First-principles data

Crystal & Case & Method & Remark & Result \\
\hline
O-vacancy defect near the SiO2/Si(001) interface, structure 2 & 2-coordinated site (all Si) in amorphous SiO2, 3.9 Å away from interface 1 & HSE06 hybrid DFT & one site in one model & net spin magnetic moment in charge state 0 0.00 μB; closest Si–Si distance across the vacancy at charge 0 2.43 angstrom \\
interstitially incorporated C close to where the SiO2 film meets the 4H-SiC(1-100) substrate & 3.9 Å into the 4H-SiC from interface 1, bonded to 1 C + 2 Si at charge +2, bonded to 1 C + 3 Si at charge -2 & HSE06 hybrid DFT & one site in one model & net spin magnetic moment in charge state -1 1 μB; length of the shortest bond formed by the C atom, with C, in the -1 charge state 1.443 angstrom; q_IAO(C), charge state -1 -0.83 e; maximum Hirshfeld spin moment on a single atom (C), charge state -1 0.47 μB \\
V_O with added H near the a-SiO2/a-InGaZnO4 interface (model 2) & 5.7 Å into the a-SiO2 from interface 2 & HSE06 hybrid DFT & one site in one model; the passivant doesn't stay bonded at the defect; its depth differs with its charge & net spin magnetic moment in charge state +3 0.00 μB; minimum bond length at the H atom (H–O bond), charge state +3 0.970 angstrom; q_IAO(H), charge state +3 0.41 e \\
single oxygen vacancy flanked by 2 N that substitute for 2 O, near the interface of amorphous Al2O3 on amorphous InGaZnO4 & 2.4 Å into the a-InGaZnO4 from interface 1 & HSE06 hybrid DFT & one site in one model; the defect moves or rebonds away from this site & net spin magnetic moment in charge state +1 1 μB; maximum Hirshfeld spin moment on a single atom (N), charge state +1 0.74 μB \\
H_i point defect near the interface of a-Al2O3 on a-In3GaZn2O8 & within amorphous Al2O3, 2.3 Å off interface 1, attached to 1 O in charge state q = +1, to 1 Ga and 1 In in charge state q = -1 & HSE06 hybrid DFT & one site in one model & net spin magnetic moment in charge state +1 0.00 μB; minimum bond length at the H atom (H–O bond), charge state +1 0.956 angstrom; q_IAO(H), charge state +1 0.39 e \\